Relaxed structures from a DFT study of interstitial Al at the perfect screw dislocation in Si (Fd-3m)

They can include metastable forms and reference structures, such as a clean host or a free molecule. Learned potentials proposed many of the starting structures, and made any amorphous part.

The defect in the dipole's cell (AlSi576, charge -1), relaxed in r2SCAN:
577
Lattice="20.3435 -18.8596 1.9249 19.8426 18.8596 -1.9245 0 0 15.3992" pbc="T T T"
Si 28.889 9.81 -0.96
Si 13.281 8.975 -0.695
Si 26.654 9.067 -0.734
Si 13.276 6.617 -0.629
Si 15.502 9.778 -0.553
Si 24.412 13.01 -0.578
Si 17.761 5.876 -0.463
Si 24.434 5.926 -0.537
Si 19.979 6.683 -0.454
Si 19.972 9.039 -0.495
Si 22.194 9.844 -0.538
Si 15.502 12.137 -0.518
Si 22.189 12.203 -0.485
Si 17.722 12.937 -0.443
Si 17.787 3.522 -0.324
Si 17.702 15.292 -0.308
Si 19.913 16.107 -0.289
Si 13.566 -0.454 0.046
Si 32.256 0.267 -0.022
Si 15.729 0.362 -0.031
Si 39.06 0.387 0.012
Si 19.852 18.459 -0.042
Si 5.6 0.444 0.08
Si 24.649 -3.489 0.389
Si 13.5 -2.814 0.357
Si 5.487 2.789 0.357
Si 34.496 3.455 0.383
Si 26.876 -2.685 0.531
Si 32.268 2.613 0.537
Si 11.316 -3.704 0.641
Si 7.717 3.515 0.605
Si 11.304 -6.024 0.715
Si 7.711 5.891 0.7
Si 29.148 -6.639 0.837
Si 30.011 6.65 0.837
Si 30.017 9.012 0.914
Si 9.053 -6.691 1.04
Si 9.925 6.663 1.045
Si 9.926 9.029 0.964
Si 31.351 -5.82 1.169
Si 27.769 3.604 1.197
Si 27.77 5.945 1.156
Si 12.157 9.788 1.177
Si 25.542 9.852 1.232
Si 31.333 -3.41 1.259
Al 30.106 0.317 1.312
Si 12.201 2.679 1.347
Si 14.408 5.844 1.338
Si 25.543 12.215 1.297
Si 6.764 -2.665 1.376
Si 16.629 6.647 1.435
Si 23.32 6.705 1.4
Si 16.625 9.003 1.385
Si 23.316 9.063 1.369
Si 18.846 9.807 1.428
Si 14.379 12.932 1.391
Si 4.545 -3.486 1.498
Si 33.59 -2.753 1.531
Si 25.567 2.792 1.519
Si 14.422 3.486 1.487
Si 21.099 5.904 1.478
Si 18.84 12.162 1.473
Si 21.057 12.969 1.463
Si 10.284 -0.551 1.602
Si 18.911 2.735 1.634
Si 21.122 3.548 1.609
Si 21.032 15.323 1.604
Si 33.538 -0.408 1.843
Si 23.37 -0.375 1.914
Si 2.198 0.419 1.906
Si 12.401 0.354 1.879
Si 18.975 0.384 1.903
Si 25.551 0.443 1.855
Si 16.771 -0.434 1.953
Si 6.679 -0.339 2.026
Si 35.755 0.361 1.951
Si 19.156 -16.121 2.183
Si 21.367 -15.304 2.201
Si 21.281 -3.536 2.206
Si 16.827 -2.787 2.183
Si 21.348 -12.948 2.331
Si 19.087 -6.701 2.335
Si 21.305 -5.891 2.346
Si 14.616 -3.593 2.287
Si 23.494 -2.719 2.254
Si 35.655 2.708 2.259
Si 4.36 3.578 2.283
Si 16.872 -12.228 2.373
Si 23.566 -12.142 2.406
Si 16.871 -9.868 2.42
Si 23.568 -9.783 2.437
Si 19.092 -9.058 2.378
Si 14.627 -5.949 2.417
Si 14.648 -13.039 2.463
Si 25.794 -6.611 2.511
Si 10.152 -2.775 2.509
Si 12.408 -9.1 2.618
Si 25.788 -8.97 2.574
Si 12.412 -6.75 2.627
Si 28.051 -3.457 2.592
Si 31.139 3.457 2.566
Si 28.032 -5.833 2.703
Si 8.812 2.87 2.651
Si 31.138 5.831 2.695
Si 8.711 0.564 2.929
Si 28.891 9.818 2.893
Si 7.933 -5.87 3.032
Si 11.057 5.854 3.037
Si 32.502 -6.712 3.086
Si 28.893 2.82 3.092
Si 26.66 6.702 3.129
Si 13.278 9 3.147
Si 26.66 9.062 3.127
Si 7.945 -3.5 3.152
Si 11.058 3.487 3.178
Si 13.282 6.638 3.217
Si 30.248 -2.702 3.269
Si 28.763 0.492 3.328
Si 24.436 5.926 3.321
Si 15.503 9.786 3.292
Si 22.19 9.838 3.308
Si 15.499 12.143 3.323
Si 24.407 13.001 3.26
Si 34.709 -3.57 3.445
Si 24.452 3.571 3.446
Si 17.753 5.868 3.382
Si 19.972 6.677 3.392
Si 19.968 9.034 3.351
Si 22.186 12.196 3.361
Si 17.72 12.942 3.405
Si 3.397 -2.717 3.48
Si 15.559 2.697 3.47
Si 17.776 3.512 3.52
Si 17.701 15.296 3.54
Si 36.928 -2.778 3.558
Si 22.24 2.767 3.554
Si 19.912 16.109 3.564
Si 3.246 -0.376 3.818
Si 20.098 -0.403 3.849
Si 26.674 -0.379 3.815
Si 36.914 -0.427 3.815
Si 15.598 0.355 3.827
Si 22.288 0.416 3.818
Si 19.861 18.459 3.838
Si 13.374 -0.461 3.928
Si 5.409 0.438 3.895
Si 32.484 0.363 3.893
Si 39.11 0.387 3.853
Si 22.494 -16.091 4.099
Si 18.027 -15.341 4.139
Si 17.947 -3.572 4.122
Si 20.158 -2.755 4.1
Si 24.625 -3.5 4.247
Si 13.486 -2.806 4.205
Si 5.473 2.797 4.207
Si 34.52 3.485 4.25
Si 18.007 -12.987 4.275
Si 24.688 -12.927 4.333
Si 20.226 -12.179 4.265
Si 20.218 -9.823 4.305
Si 22.44 -9.019 4.348
Si 15.751 -6.733 4.329
Si 22.432 -6.662 4.297
Si 17.968 -5.927 4.253
Si 13.529 -12.256 4.432
Si 15.75 -9.091 4.361
Si 24.653 -5.857 4.395
Si 26.844 -2.699 4.389
Si 32.299 2.682 4.401
Si 26.91 -12.144 4.503
Si 13.532 -9.901 4.497
Si 26.911 -9.788 4.515
Si 11.256 -3.531 4.455
Si 30.422 -0.569 4.458
Si 7.657 3.687 4.491
Si 11.263 -5.906 4.551
Si 7.669 6.006 4.565
Si 29.151 -6.676 4.689
Si 30.01 6.642 4.687
Si 29.14 -9.035 4.761
Si 9.93 9.027 4.817
Si 30.015 9.007 4.761
Si 9.048 -6.676 4.897
Si 9.921 6.669 4.89
Si 31.406 -6.018 5.015
Si 27.784 5.898 5.024
Si 31.422 -3.699 5.096
Si 27.789 3.532 5.107
Si 12.167 9.759 5.055
Si 25.53 9.867 5.073
Si 25.529 12.223 5.146
Si 6.771 -2.696 5.197
Si 12.209 2.65 5.223
Si 14.403 5.835 5.185
Si 23.31 6.708 5.248
Si 16.623 9 5.23
Si 23.31 9.065 5.218
Si 14.389 12.911 5.25
Si 4.55 -3.502 5.336
Si 14.427 3.472 5.339
Si 21.092 5.906 5.326
Si 16.626 6.641 5.282
Si 18.845 9.807 5.275
Si 18.841 12.165 5.32
Si 21.062 12.973 5.31
Si 33.605 -2.803 5.389
Si 8.687 0.533 5.45
Si 25.565 2.78 5.379
Si 18.901 2.737 5.479
Si 21.112 3.551 5.456
Si 21.04 15.329 5.452
Si 6.57 -0.371 5.731
Si 33.672 -0.444 5.72
Si 18.964 0.384 5.724
Si 25.603 0.434 5.715
Si 16.774 -0.435 5.752
Si 23.401 -0.374 5.779
Si 2.215 0.419 5.808
Si 35.842 0.36 5.785
Si 12.293 0.323 5.872
Si 19.165 -16.122 6.025
Si 21.376 -15.311 6.046
Si 16.82 -2.786 6.022
Si 14.611 -3.597 6.131
Si 21.278 -3.533 6.062
Si 23.49 -2.718 6.114
Si 35.678 2.702 6.108
Si 4.359 3.576 6.138
Si 21.353 -12.956 6.178
Si 16.88 -12.214 6.224
Si 19.095 -9.053 6.231
Si 19.087 -6.697 6.189
Si 21.305 -5.889 6.199
Si 14.659 -13.019 6.323
Si 23.572 -12.153 6.256
Si 16.874 -9.858 6.273
Si 23.564 -9.798 6.287
Si 14.627 -5.953 6.257
Si 12.403 -9.096 6.441
Si 25.791 -9.017 6.42
Si 12.405 -6.738 6.428
Si 25.784 -6.656 6.357
Si 28.012 -3.518 6.425
Si 8.819 2.756 6.359
Si 31.125 3.467 6.437
Si 10.161 -2.884 6.501
Si 28.013 -5.88 6.55
Si 31.133 5.839 6.551
Si 28.887 9.813 6.738
Si 10.261 -0.578 6.778
Si 7.916 -5.866 6.888
Si 30.445 -0.637 6.87
Si 11.039 5.847 6.883
Si 26.64 6.735 6.948
Si 32.52 -6.756 6.986
Si 7.915 -3.5 7.03
Si 30.272 -2.948 6.972
Si 28.904 2.75 7.032
Si 11.026 3.479 7.002
Si 13.286 8.96 7.007
Si 26.649 9.081 6.959
Si 13.278 6.607 7.07
Si 15.505 9.767 7.143
Si 24.408 13.016 7.114
Si 17.756 5.878 7.233
Si 24.428 5.929 7.165
Si 19.974 6.686 7.242
Si 19.968 9.042 7.202
Si 22.19 9.846 7.158
Si 15.507 12.122 7.177
Si 22.187 12.205 7.213
Si 34.724 -3.593 7.305
Si 3.413 -2.715 7.322
Si 15.572 2.708 7.327
Si 24.441 3.573 7.296
Si 17.723 12.933 7.257
Si 36.934 -2.786 7.414
Si 22.227 2.769 7.4
Si 17.782 3.524 7.372
Si 17.703 15.289 7.395
Si 19.913 16.105 7.412
Si 13.562 -0.453 7.742
Si 3.377 -0.373 7.685
Si 20.053 -0.403 7.692
Si 26.65 -0.381 7.713
Si 36.906 -0.437 7.685
Si 32.466 0.308 7.653
Si 15.724 0.365 7.662
Si 22.251 0.416 7.65
Si 39.086 0.387 7.709
Si 19.849 18.456 7.668
Si 5.6 0.442 7.782
Si 20.144 -2.754 7.949
Si 22.491 -16.088 7.959
Si 18.043 -15.339 7.985
Si 17.935 -3.567 7.971
Si 28.766 0.541 7.975
Si 18.013 -12.985 8.122
Si 20.23 -12.179 8.111
Si 22.433 -6.664 8.146
Si 17.96 -5.923 8.104
Si 24.632 -3.507 8.093
Si 13.5 -2.813 8.055
Si 5.485 2.787 8.057
Si 34.529 3.467 8.092
Si 24.689 -12.929 8.193
Si 20.221 -9.824 8.153
Si 15.748 -9.085 8.213
Si 22.441 -9.02 8.196
Si 15.741 -6.728 8.181
Si 24.655 -5.865 8.239
Si 26.853 -2.704 8.24
Si 32.311 2.644 8.222
Si 13.522 -12.237 8.286
Si 13.52 -9.872 8.346
Si 11.316 -3.704 8.34
Si 7.716 3.509 8.306
Si 26.904 -12.131 8.402
Si 26.907 -9.781 8.395
Si 11.304 -6.023 8.414
Si 7.709 5.883 8.402
Si 29.149 -6.683 8.541
Si 30.012 6.666 8.539
Si 29.144 -9.043 8.617
Si 30.018 9.025 8.614
Si 9.052 -6.687 8.739
Si 9.923 6.65 8.749
Si 9.925 9.012 8.671
Si 27.757 6.004 8.849
Si 31.388 -5.976 8.876
Si 27.749 3.681 8.907
Si 12.165 9.742 8.896
Si 25.532 9.874 8.92
Si 31.398 -3.634 8.953
Si 12.2 2.68 9.047
Si 14.406 5.847 9.045
Si 25.538 12.23 8.99
Si 6.763 -2.664 9.076
Si 16.629 6.646 9.136
Si 23.31 6.713 9.097
Si 16.624 9.002 9.088
Si 23.311 9.07 9.066
Si 18.845 9.807 9.13
Si 14.388 12.894 9.094
Si 4.543 -3.482 9.195
Si 33.603 -2.82 9.235
Si 25.563 2.792 9.222
Si 14.421 3.488 9.19
Si 21.091 5.909 9.175
Si 18.838 12.162 9.176
Si 21.056 12.969 9.163
Si 10.283 -0.549 9.299
Si 18.901 2.738 9.332
Si 21.111 3.554 9.306
Si 21.029 15.322 9.307
Si 33.577 -0.47 9.552
Si 16.757 -0.432 9.65
Si 23.331 -0.377 9.616
Si 2.197 0.417 9.611
Si 12.402 0.355 9.579
Si 18.954 0.387 9.6
Si 25.504 0.433 9.557
Si 35.77 0.353 9.624
Si 6.679 -0.339 9.728
Si 19.165 -16.121 9.88
Si 21.373 -15.304 9.9
Si 21.272 -3.538 9.905
Si 16.823 -2.785 9.883
Si 21.348 -12.949 10.031
Si 19.085 -6.701 10.035
Si 21.303 -5.892 10.046
Si 14.613 -3.591 9.987
Si 23.481 -2.72 9.953
Si 35.67 2.698 9.963
Si 4.36 3.576 9.984
Si 16.881 -12.221 10.072
Si 23.566 -12.147 10.106
Si 16.873 -9.863 10.121
Si 23.564 -9.789 10.138
Si 19.095 -9.057 10.078
Si 14.627 -5.946 10.117
Si 14.659 -13.028 10.163
Si 25.786 -6.629 10.209
Si 10.153 -2.773 10.208
Si 12.411 -9.094 10.318
Si 25.783 -8.984 10.274
Si 12.413 -6.745 10.326
Si 28.032 -3.501 10.272
Si 31.163 3.484 10.254
Si 28.023 -5.867 10.397
Si 28.778 0.577 10.45
Si 8.811 2.869 10.354
Si 31.152 5.848 10.391
Si 8.712 0.563 10.631
Si 28.891 9.829 10.593
Si 7.933 -5.865 10.731
Si 28.91 2.882 10.746
Si 11.057 5.852 10.743
Si 32.52 -6.775 10.816
Si 30.275 -2.85 10.832
Si 26.635 6.763 10.807
Si 26.648 9.105 10.817
Si 7.946 -3.497 10.852
Si 11.059 3.485 10.882
Si 13.282 6.635 10.933
Si 13.278 8.997 10.874
Si 24.429 5.937 11.014
Si 15.505 9.779 11
Si 22.189 9.84 11.009
Si 15.5 12.134 11.036
Si 24.407 13.001 10.962
Si 24.441 3.58 11.14
Si 17.751 5.871 11.085
Si 19.971 6.679 11.094
Si 19.968 9.035 11.053
Si 22.185 12.197 11.061
Si 17.718 12.94 11.111
Si 34.717 -3.616 11.153
Si 3.395 -2.717 11.182
Si 15.559 2.699 11.172
Si 22.229 2.774 11.248
Si 17.774 3.515 11.223
Si 17.693 15.296 11.248
Si 36.923 -2.789 11.262
Si 19.906 16.108 11.267
Si 26.775 -0.327 11.441
Si 30.441 -0.615 11.533
Si 3.245 -0.376 11.523
Si 20.072 -0.403 11.543
Si 36.874 -0.436 11.527
Si 32.547 0.345 11.544
Si 15.596 0.357 11.53
Si 22.251 0.422 11.507
Si 19.843 18.458 11.541
Si 13.373 -0.459 11.63
Si 5.409 0.439 11.598
Si 39.081 0.38 11.557
Si 22.494 -16.093 11.802
Si 18.039 -15.345 11.838
Si 17.946 -3.571 11.822
Si 20.154 -2.754 11.8
Si 24.64 -3.477 11.932
Si 13.487 -2.803 11.906
Si 5.473 2.798 11.909
Si 34.527 3.477 11.947
Si 18.01 -12.989 11.975
Si 24.686 -12.93 12.034
Si 20.228 -12.178 11.966
Si 20.221 -9.821 12.006
Si 22.443 -9.014 12.048
Si 15.752 -6.729 12.029
Si 22.438 -6.654 11.995
Si 17.969 -5.925 11.954
Si 13.54 -12.244 12.133
Si 15.755 -9.085 12.062
Si 24.66 -5.842 12.09
Si 26.862 -2.657 12.057
Si 32.311 2.669 12.081
Si 26.908 -12.148 12.204
Si 13.538 -9.891 12.197
Si 26.909 -9.793 12.217
Si 11.256 -3.526 12.155
Si 7.657 3.689 12.193
Si 11.264 -5.901 12.251
Si 7.67 6.009 12.267
Si 29.142 -6.683 12.39
Si 30.018 6.654 12.38
Si 29.137 -9.041 12.463
Si 9.928 9.037 12.521
Si 30.02 9.015 12.458
Si 9.05 -6.668 12.597
Si 9.921 6.676 12.593
Si 31.395 -6.02 12.708
Si 27.762 3.632 12.712
Si 27.769 5.967 12.675
Si 31.399 -3.701 12.769
Si 12.154 9.797 12.769
Si 25.53 9.869 12.783
Si 6.772 -2.695 12.897
Si 12.21 2.649 12.926
Si 14.406 5.832 12.894
Si 23.312 6.71 12.949
Si 16.626 9.001 12.939
Si 23.31 9.067 12.919
Si 25.53 12.224 12.851
Si 4.551 -3.502 13.038
Si 14.43 3.47 13.045
Si 21.094 5.907 13.027
Si 16.628 6.642 12.988
Si 18.848 9.807 12.979
Si 18.843 12.164 13.023
Si 14.382 12.921 12.955
Si 21.064 12.972 13.012
Si 33.589 -2.837 13.073
Si 25.572 2.793 13.059
Si 8.69 0.534 13.152
Si 18.902 2.737 13.18
Si 21.113 3.552 13.157
Si 21.04 15.329 13.152
Si 25.608 0.436 13.345
Si 6.572 -0.371 13.431
Si 23.398 -0.363 13.433
Si 18.965 0.385 13.43
Si 33.592 -0.5 13.451
Si 16.775 -0.435 13.456
Si 35.776 0.339 13.5
Si 2.203 0.417 13.509
Si 12.295 0.323 13.576
Si 19.163 -16.127 13.731
Si 21.374 -15.315 13.748
Si 16.822 -2.785 13.724
Si 14.613 -3.595 13.832
Si 21.288 -3.528 13.758
Si 23.501 -2.704 13.802
Si 35.662 2.683 13.812
Si 4.359 3.579 13.839
Si 21.352 -12.958 13.88
Si 16.882 -12.216 13.924
Si 19.097 -9.051 13.931
Si 19.091 -6.694 13.889
Si 21.31 -5.884 13.897
Si 30.284 -0.568 13.901
Si 14.662 -13.023 14.021
Si 23.57 -12.152 13.956
Si 16.876 -9.858 13.973
Si 23.565 -9.795 13.987
Si 14.629 -5.949 13.958
Si 12.406 -9.088 14.14
Si 25.79 -9.009 14.117
Si 12.407 -6.732 14.128
Si 25.784 -6.647 14.052
Si 27.999 -3.493 14.087
Si 8.82 2.758 14.059
Si 31.151 3.468 14.114
Si 28.007 -5.857 14.241
Si 10.162 -2.884 14.202
Si 31.142 5.837 14.243
Si 10.263 -0.578 14.481
Si 7.917 -5.865 14.59
Si 30.221 -2.811 14.565
Si 28.883 2.889 14.591
Si 11.04 5.851 14.582
Si 32.495 -6.701 14.706
Si 7.915 -3.499 14.73
Si 11.027 3.482 14.702
Si 26.652 6.717 14.655
Si 28.62 0.626 14.858
Si 34.705 -3.585 15.01
Si 3.414 -2.717 15.024
Si 15.578 2.703 15.029
Si 24.449 3.571 14.986
Si 36.917 -2.782 15.119
Si 22.236 2.767 15.097
Si 22.281 0.415 15.341
Si 3.377 -0.374 15.381
Si 20.076 -0.401 15.39
Si 26.62 -0.377 15.36
Si 36.871 -0.433 15.396
Si 20.154 -2.752 15.647
Si 22.491 -16.088 15.662
Si 18.03 -15.351 15.686
Si 17.942 -3.564 15.67
Si 18.007 -12.994 15.824
Si 20.225 -12.182 15.812
Si 22.439 -6.657 15.845
Si 17.963 -5.921 15.803
Si 24.692 -12.923 15.893
Si 20.221 -9.825 15.854
Si 15.75 -9.084 15.912
Si 22.442 -9.016 15.896
Si 15.744 -6.726 15.88
Si 24.662 -5.851 15.936
Si 13.526 -12.233 15.982
Si 13.523 -9.869 16.044
Si 26.906 -12.118 16.102
Si 26.912 -9.764 16.093
Si 29.148 -9.01 16.315
